Computed values

1. an extra Be atom in amorphous Ti42Si8N50, relaxed from the largest voids, mean over sites: PBEsol on r2SCAN geometries (remark: the same calculation in r2SCAN missed its lab check; a learned potential made the glass; single hops understate the barrier to diffusion) barrier of the easiest single hop 0.88 eV, solution energy at the easiest hop's saddle (against bulk Be) 0.16 eV
2. added Pd atom in a-Ta$_{39}$Al$_{14}$N$_{47}$, atom relaxed after insertion at the largest voids, unweighted mean over sites: PBEsol on r2SCAN geometries (remark: the same calculation in r2SCAN missed its lab check; a learned potential made the glass; other atoms move most in some hops; single hops understate the barrier to diffusion) barrier of the easiest single hop 1.00 eV, solution energy at the easiest hop's saddle (against bulk Pd) 1.77 eV
3. added Sb atom in a-Ta$_{50}$N$_{32}$O$_{18}$, atom relaxed after insertion at the largest voids, unweighted mean over sites: RPBE on r2SCAN geometries (remark: the same calculation in r2SCAN missed its lab check; a learned potential made the glass; the glass settled further at some sites; single hops understate the barrier to diffusion) barrier of the easiest single hop 2.00 eV, solution energy at the easiest hop's saddle (against bulk Sb) 3.58 eV
4. added Si atom in a-W$_{50}$Si$_{20}$N$_{30}$, atom relaxed after insertion at the largest voids, unweighted mean over sites: r2SCAN meta-GGA (remark: this method missed its lab check; a learned potential made the glass; the glass settled further at some sites; some hops don't start from their lowest state; single hops understate the barrier to diffusion) barrier of the easiest single hop 0.87 eV, solution energy at the easiest hop's saddle (against bulk Si) 1.53 eV